DFT results

[r2SCAN+rVV10//rev-vdW-DF2] reaction H2* + F* → HF* + H* on Mo(110) precovered with 7.1 F per nm², slab area 1.12 × 10⁻¹⁴ cm² per cell (remark: the same calculation in rev-vdW-DF2 missed its lab check on clean surfaces' barriers; the layer rearranges into a higher form than its reference, and a lower one may exist; an adsorbed state may be short-lived): reverse activation barrier from the separately adsorbed products = 0.46 eV
[r2SCAN+rVV10//rev-vdW-DF2] reaction NH3* + F* → NH2* + HF* on Rh(111) precovered with 6.0 N per nm², slab area 1.01 × 10⁻¹⁴ cm² per cell (remark: the same calculation in rev-vdW-DF2 missed its lab check on clean surfaces' barriers; the layer rearranges into a lower form than its reference; the layer has a lower arrangement that the search missed; the slab's lower magnetic state isn't used): reverse activation barrier from the separately adsorbed products = 0.40 eV
[optB88-vdW//rev-vdW-DF2] the reaction H2* → 2 H* on Ru(0001) precovered with 2.0 CH2CHCHCH2 per nm², 1.02 nm² cell (remark: the same calculation in rev-vdW-DF2 missed its lab check on clean surfaces' barriers): reverse activation barrier from the separately adsorbed products = 0.72 eV, TS energy vs. gas-phase reactant = -0.32 eV, transition-state energy relative to that on the clean surface, both referenced to the gas phase = 0.07 eV
[RPBE//rev-vdW-DF2] reaction Ti(N(CH3)2)4* → Ti(N(CH3)2)3* + N(CH3)2* on Si-terminated C54-TiSi2(111) precovered with 8.8 Si per nm², slab area 1.82 × 10⁻¹⁴ cm² per cell (remark: the surface itself rearranges; the barrier may be far too high, as the path may not begin at the reactant's lowest pose; the search may have missed a lower arrangement of the layer; DFT didn't follow the whole path): reverse activation barrier from the separately adsorbed products = 0.80 eV